crystal & space group & system & theory & remark & mode-averaged phonon-defect scattering rate at ν = 2 THz [ns⁻¹] & mode-averaged phonon-defect scattering rate at ν = 3 THz [ns⁻¹] & mode-averaged phonon-defect scattering rate at ν = 4 THz [ns⁻¹] & mode-averaged phonon-defect scattering rate at ν = 6 THz [ns⁻¹] & mode-averaged phonon-defect scattering rate at ν = 8 THz [ns⁻¹] & mode-averaged phonon-defect scattering rate at ν = 12 THz [ns⁻¹] \\
\hline
4H-SiC & P63mc & interstitial Cl, 4H polytype, charge +1, no free-carrier scattering, 1e20 defects/cm³ & r2SCAN + T-matrix and Boltzmann transport & this method missed its lab check on dopants that give free carriers; the defect's scattering is probably a little low & 0.20 & 1.4 & 13 & 95 & 110 & 92 \\